1. skutterudite Os4CeP12: r²SCAN+D3 ΔHf -0.75 eV/atom
2. Bi12TiO20 (I23): revTPSS B0 58 GPa